DFT results

[RPBE on r2SCAN+rVV10 geometries] shorted FeCAP made of (001)-oriented Pca21 HfO₂ and Mo(110) electrodes, 8 cation planes thick, bcc Mo strained to fit the film, abrupt single-domain model, polarization counted from cubic fluorite, polarized from bottom to top, with one O moved from the film's outermost layer into the electrode at the top interface, one per 79 Å², neutral cell (remark: the same calculation in r2SCAN+rVV10 missed its lab check): energy to transfer that O atom into the electrode = 2.91 eV